Calculated properties

transition-state theory on rev-vdW-DF2//r2SCAN+rVV10 (no better than guessing on published processes) gives the initial uptake of tetraisopropoxohafnium with no inhibitor on pristine Cu(111) compared to a-Ta2O5 with a surface OH density of 4.7 per nm² (under 10 Pa of precursor) (remark: this method missed its lab check on sticking probabilities; first steps on ideal surfaces, not a film's selectivity; one patch of a glass that a learned potential made; the limits are for a further step that takes 1 s or no time; the slab has a lower form; this approach missed its lab check on selectivity; uptake on Cu(111) may be too high; uptake on Ta2O5 may be too high) a lower limit of the common logarithm of the Cu(111)-to-Ta2O5 uptake-rate ratio at 150 °C of -2.8, a lower limit of the common logarithm of the Cu(111)-to-Ta2O5 uptake-rate ratio at 250 °C of -3.8, a lower limit of the common logarithm of the Cu(111)-to-Ta2O5 uptake-rate ratio at 350 °C of -4.4, an upper end of the range of log10(rate on Cu(111) / rate on Ta2O5) for uptake at 150 °C of 0.0, an upper end of the range of log10(rate on Cu(111) / rate on Ta2O5) for uptake at 250 °C of -0.7 and an upper end of the range of log10(rate on Cu(111) / rate on Ta2O5) for uptake at 350 °C of -1.7.